strained cells' levels (r2SCAN, without spin-orbit coupling) run on PtSiS (P213), temperature: 900, bands: hse06, carriers: holes, doping: 19 finished: hole deformation potential Ξh = 1.7 eV
strained cells' levels (r2SCAN, without spin-orbit coupling) run on InBP2 (I-42d), temperature: 300, bands: hse06, carriers: holes, doping: 19 finished: hole deformation potential Ξh = 2.4 eV
strained cells' levels (r2SCAN, without spin-orbit coupling) run on AgBiTeSe (R3m), temperature: 300, bands: hse06, carriers: holes, doping: 19 finished: hole deformation potential Ξh = 3.7 eV
strained cells' levels (r2SCAN, without spin-orbit coupling) run on BaLaThCu3Sb4 (No. 1) finished: hole deformation potential Ξh = 1.1 eV